Relaxed structures from a DFT study of the reaction NH3 → NH2* + H* (dissociative adsorption) on bare Al(111)

They can include metastable forms and reference structures, such as a clean host or a free molecule. Learned potentials proposed many of the starting structures, and made any amorphous part.

A slab (Al64H3N), relaxed in r2SCAN+rVV10 with the first 32 atoms held:
68
Lattice="11.281 0 0 -5.6405 9.7696 0 0 0 22.5" pbc="T T F"
Al 0 1.628 6
Al 2.82 1.628 6
Al 5.64 1.628 6
Al 8.461 1.628 6
Al -1.41 4.071 6
Al 1.41 4.071 6
Al 4.23 4.071 6
Al 7.051 4.071 6
Al -2.82 6.513 6
Al 0 6.513 6
Al 2.82 6.513 6
Al 5.64 6.513 6
Al -4.23 8.956 6
Al -1.41 8.956 6
Al 1.41 8.956 6
Al 4.23 8.956 6
Al 1.41 0.814 8.303
Al 4.23 0.814 8.303
Al 7.051 0.814 8.303
Al 9.871 0.814 8.303
Al 0 3.257 8.303
Al 2.82 3.257 8.303
Al 5.64 3.257 8.303
Al 8.461 3.257 8.303
Al -1.41 5.699 8.303
Al 1.41 5.699 8.303
Al 4.23 5.699 8.303
Al 7.051 5.699 8.303
Al -2.82 8.141 8.303
Al 0 8.141 8.303
Al 2.82 8.141 8.303
Al 5.64 8.141 8.303
Al 5.64 0 10.585
Al 8.461 0 10.585
Al 4.233 2.441 10.584
Al 7.051 2.443 10.585
Al 9.868 2.441 10.584
Al 1.41 2.462 10.602
Al -2.82 4.89 10.589
Al 0.017 4.875 10.602
Al 2.803 4.875 10.602
Al 5.64 4.89 10.589
Al -4.23 7.327 10.591
Al -1.415 7.324 10.589
Al 1.41 7.33 10.584
Al 4.235 7.325 10.589
Al -5.636 9.767 10.589
Al -2.825 9.767 10.589
Al -0.01 1.621 12.884
Al 2.83 1.621 12.883
Al 5.647 1.624 12.903
Al 8.454 1.625 12.903
Al -1.422 4.066 12.883
Al 4.241 4.066 12.883
Al 7.05 4.07 12.904
Al -2.825 6.516 12.909
Al -0.001 6.525 12.884
Al 2.821 6.525 12.883
Al 5.645 6.516 12.909
Al -4.23 8.951 12.909
Al -1.409 8.956 12.904
Al 1.41 8.963 12.903
Al 4.23 8.956 12.904
Al 1.41 4.07 13.138
N 1.41 4.07 15.233
H 1.428 3.119 15.594
H 0.577 4.53 15.594
H 2.225 4.561 15.594

A slab (Al64H3N), relaxed in r2SCAN+rVV10 with the first 32 atoms held:
68
Lattice="11.281 0 0 -5.6405 9.7696 0 0 0 22.5" pbc="T T F"
Al 0 1.628 6
Al 2.82 1.628 6
Al 5.641 1.628 6
Al 8.461 1.628 6
Al -1.41 4.071 6
Al 1.41 4.071 6
Al 4.23 4.071 6
Al 7.051 4.071 6
Al -2.82 6.513 6
Al 0 6.513 6
Al 2.82 6.513 6
Al 5.641 6.513 6
Al -4.23 8.956 6
Al -1.41 8.956 6
Al 1.41 8.956 6
Al 4.23 8.956 6
Al 1.41 0.814 8.303
Al 4.23 0.814 8.303
Al 7.051 0.814 8.303
Al 9.871 0.814 8.303
Al 0 3.257 8.303
Al 2.82 3.257 8.303
Al 5.64 3.257 8.303
Al 8.461 3.257 8.303
Al -1.41 5.699 8.303
Al 1.41 5.699 8.303
Al 4.23 5.699 8.303
Al 7.051 5.699 8.303
Al -2.82 8.141 8.303
Al 0 8.141 8.303
Al 2.82 8.141 8.303
Al 5.641 8.141 8.303
Al -0.028 4.899 10.544
Al 0.03 0.005 10.631
Al 2.818 0.015 10.619
Al -1.406 2.447 10.573
Al 1.441 2.422 10.623
Al 7.068 2.436 10.556
Al 2.842 4.866 10.599
Al 5.632 4.875 10.591
Al 8.454 4.889 10.584
Al -1.419 7.329 10.592
Al 1.419 7.32 10.588
Al 4.249 7.319 10.611
Al 7.056 7.316 10.582
Al 0.011 9.753 10.56
Al 2.853 9.759 10.594
Al 4.219 2.455 10.673
Al 5.773 1.552 12.793
Al 1.26 4.154 12.754
Al 8.505 1.618 12.905
Al -0.024 1.69 12.902
Al 7.036 4.042 12.896
Al -1.475 4.092 12.892
Al -2.835 6.497 12.902
Al 2.832 6.487 12.915
Al 5.635 6.467 12.934
Al -0.039 6.556 12.899
Al -4.203 8.888 12.918
Al 1.461 8.918 12.907
Al 4.276 8.947 12.923
Al -1.399 8.972 12.906
Al 2.911 1.63 13.063
Al 4.252 4.069 13.066
H 1.389 0.871 13.836
N 3.484 2.89 14.492
H 4.173 2.507 15.137
H 2.741 3.308 15.052

A slab (Al64H3N), relaxed in r2SCAN+rVV10 with the first 32 atoms held:
68
Lattice="11.281 0 0 -5.6405 9.7696 0 0 0 22.5" pbc="T T F"
Al 0 1.628 6
Al 2.82 1.628 6
Al 5.641 1.628 6
Al 8.461 1.628 6
Al -1.41 4.071 6
Al 1.41 4.071 6
Al 4.23 4.071 6
Al 7.051 4.071 6
Al -2.82 6.513 6
Al 0 6.513 6
Al 2.82 6.513 6
Al 5.641 6.513 6
Al -4.23 8.956 6
Al -1.41 8.956 6
Al 1.41 8.956 6
Al 4.23 8.956 6
Al 1.41 0.814 8.303
Al 4.23 0.814 8.303
Al 7.051 0.814 8.303
Al 9.871 0.814 8.303
Al 0 3.257 8.303
Al 2.82 3.257 8.303
Al 5.64 3.257 8.303
Al 8.461 3.257 8.303
Al -1.41 5.699 8.303
Al 1.41 5.699 8.303
Al 4.23 5.699 8.303
Al 7.051 5.699 8.303
Al -2.82 8.141 8.303
Al 0 8.141 8.303
Al 2.82 8.141 8.303
Al 5.641 8.141 8.303
Al 9.845 2.459 10.544
Al 1.442 2.425 10.623
Al 4.216 2.436 10.618
Al 7.044 2.449 10.592
Al -0.002 4.879 10.574
Al 2.831 4.855 10.63
Al 5.653 4.886 10.581
Al 8.454 4.889 10.584
Al -4.227 7.34 10.591
Al -1.396 7.315 10.556
Al 1.435 7.303 10.593
Al 4.247 7.315 10.611
Al -5.614 9.76 10.598
Al 0.02 9.768 10.561
Al 2.83 9.765 10.588
Al 2.804 0.003 10.673
Al -0.148 1.716 12.754
Al -1.279 8.88 12.794
Al 5.628 1.614 12.907
Al 8.403 1.643 12.898
Al -1.461 4.118 12.893
Al 1.344 4.061 12.902
Al 4.301 4.086 12.918
Al 7.055 4.092 12.902
Al -2.805 6.542 12.897
Al 0.03 6.481 12.905
Al 2.847 6.482 12.922
Al 5.676 6.543 12.934
Al 1.466 8.934 12.907
Al 4.256 8.96 12.915
Al 2.86 1.551 13.062
Al -4.219 8.94 13.068
H 2.761 3.251 13.836
N 2.059 0.425 14.493
H 2.737 0.021 15.138
H 1.327 0.86 15.053

A slab (Al64H3N), relaxed in r2SCAN+rVV10 with the first 32 atoms held:
68
Lattice="11.281 0 0 -5.6405 9.7696 0 0 0 22.5" pbc="T T F"
Al 0 1.628 6
Al 2.82 1.628 6
Al 5.641 1.628 6
Al 8.461 1.628 6
Al -1.41 4.071 6
Al 1.41 4.071 6
Al 4.23 4.071 6
Al 7.051 4.071 6
Al -2.82 6.513 6
Al 0 6.513 6
Al 2.82 6.513 6
Al 5.641 6.513 6
Al -4.23 8.956 6
Al -1.41 8.956 6
Al 1.41 8.956 6
Al 4.23 8.956 6
Al 1.41 0.814 8.303
Al 4.23 0.814 8.303
Al 7.051 0.814 8.303
Al 9.871 0.814 8.303
Al 0 3.257 8.303
Al 2.82 3.257 8.303
Al 5.64 3.257 8.303
Al 8.461 3.257 8.303
Al -1.41 5.699 8.303
Al 1.41 5.699 8.303
Al 4.23 5.699 8.303
Al 7.051 5.699 8.303
Al -2.82 8.141 8.303
Al 0 8.141 8.303
Al 2.82 8.141 8.303
Al 5.641 8.141 8.303
Al 5.669 4.899 10.543
Al 2.823 0.017 10.617
Al 5.609 0.005 10.629
Al 4.199 2.424 10.625
Al 7.046 2.447 10.575
Al 9.853 2.436 10.556
Al -2.813 4.889 10.584
Al 0.009 4.876 10.591
Al 2.799 4.867 10.598
Al -4.221 7.33 10.592
Al -1.416 7.315 10.578
Al 1.392 7.319 10.611
Al 4.222 7.321 10.587
Al 2.787 9.76 10.594
Al 5.63 9.753 10.562
Al 1.421 2.456 10.673
Al -0.13 1.555 12.794
Al 4.383 4.158 12.755
Al 8.418 1.622 12.905
Al 5.663 1.69 12.904
Al -1.39 4.046 12.896
Al 7.119 4.093 12.894
Al -2.803 6.5 12.901
Al 0.011 6.471 12.933
Al 2.813 6.491 12.915
Al 5.684 6.559 12.898
Al -1.431 8.886 12.914
Al 4.185 8.921 12.907
Al -4.235 8.977 12.908
Al 1.372 8.952 12.922
Al 2.738 1.636 13.062
Al 1.393 4.073 13.066
H 4.254 0.874 13.836
N 2.161 2.895 14.491
H 1.471 2.51 15.136
H 2.902 3.312 15.052

A slab (Al64H3N), relaxed in r2SCAN+rVV10 with the first 32 atoms held:
68
Lattice="11.281 0 0 -5.6405 9.7696 0 0 0 22.5" pbc="T T F"
Al 0 1.628 6
Al 2.82 1.628 6
Al 5.64 1.628 6
Al 8.461 1.628 6
Al -1.41 4.071 6
Al 1.41 4.071 6
Al 4.23 4.071 6
Al 7.051 4.071 6
Al -2.82 6.513 6
Al 0 6.513 6
Al 2.82 6.513 6
Al 5.64 6.513 6
Al -4.23 8.956 6
Al -1.41 8.956 6
Al 1.41 8.956 6
Al 4.23 8.956 6
Al 1.41 0.814 8.303
Al 4.23 0.814 8.303
Al 7.051 0.814 8.303
Al 9.871 0.814 8.303
Al 0 3.257 8.303
Al 2.82 3.257 8.303
Al 5.64 3.257 8.303
Al 8.461 3.257 8.303
Al -1.41 5.699 8.303
Al 1.41 5.699 8.303
Al 4.23 5.699 8.303
Al 7.051 5.699 8.303
Al -2.82 8.141 8.303
Al 0 8.141 8.303
Al 2.82 8.141 8.303
Al 5.64 8.141 8.303
Al 8.426 4.905 10.532
Al 0.008 0.015 10.58
Al 2.84 0.013 10.588
Al -1.376 2.439 10.594
Al 4.229 2.419 10.588
Al 7.067 2.448 10.581
Al 0.02 4.858 10.595
Al 2.812 4.871 10.581
Al 5.635 4.888 10.577
Al -1.407 7.311 10.581
Al 1.424 7.31 10.597
Al 4.232 7.326 10.589
Al 7.045 7.331 10.577
Al 0.031 9.752 10.566
Al 2.842 9.766 10.597
Al 1.435 2.428 10.76
Al -1.577 4.167 12.74
Al 5.73 1.607 12.861
Al 8.489 1.645 12.898
Al 4.212 4.071 12.864
Al 6.989 4.093 12.883
Al 0 6.48 12.898
Al 2.813 6.496 12.923
Al 5.61 6.53 12.888
Al -2.87 6.556 12.882
Al -1.347 8.889 12.861
Al 1.445 8.935 12.901
Al -4.24 8.971 12.864
Al 4.242 8.97 12.923
Al 2.99 1.53 13.073
Al -0.014 1.624 13.053
Al 1.407 4.085 13.054
N 0.622 2.896 14.443
H 2.946 1.553 14.704
H 1.35 2.475 15.029
H -0.085 3.304 15.051
